## BaPt2As2 in I4/mmm
DFT (r2SCAN) results
shear modulus: 41 GPa
Young's modulus: 109 GPa

## GaHo2Si in P2_1/m
DFT (r2SCAN) results
density: 8.00 g/cm³
energy above competing phases: -14 meV/atom
states at Fermi level: 0.52 per eV per atom

## H2S in Pbcm
r2SCAN+D4 results
formation energy: -0.2 eV/atom

## TiMn6Al5 in Immm
DFT (r2SCAN) results
net magnetic moment: 1.5 μB/atom

## LaBa3H8 in Pm-3m
DFT (r2SCAN) results
formation energy: -0.6 eV/atom

## Co3SrO6 in Cmcm
DFT (r2SCAN) results
remark: the magnetic order is undecided
net magnetic moment: 0.0 μB/atom

## delafossite ErKSe2
r2SCAN+rVV10 results
shear modulus: 29 GPa
Young's modulus: 71 GPa

## Sr(OH)2·H2O in Pmc21
r2SCAN+rVV10 results
density: 3.16 g/cm³
energy above competing phases: -10 meV/atom
cohesive energy: 4.16 eV/atom

## Mn3Co in Cmcm
DFT (r2SCAN) results
net magnetic moment: 1.1 μB/atom

## K5Te3 in I4/m, compare: mixture
RPBE against the same mixture relaxed again results
energy in RPBE above the mixture of its competing phases: 37 meV per atom

## CaSrP2 in P-62m
hybrid DFT (HSE06) results
calculated band gap: 1.1 eV

## AlFe6Ge in P4/mmm
DFT (r2SCAN) results
net magnetic moment: 1.9 μB/atom

## SnGeSe2 in Pmc2_1, (012) surface
r2SCAN+rVV10 results
surface energy: 0.4 J/m2

## Cr2Hf in Fd-3m, no spin
DFT (r2SCAN) results
volume: 15 Å³/atom

## TiZr2N in Immm, double counting: fixed, bands: r2scan, kelvin: 600
r2SCAN+DMFT at 600 K with a fixed double counting, paramagnetic results
paramagnet's gap by DMFT: 0.0 eV
mass enhancement by DMFT: 1.06

## Ni4SrO8 in R-3m
r2SCAN+U results
density: 4.50 g/cm³
energy above competing phases: 38 meV/atom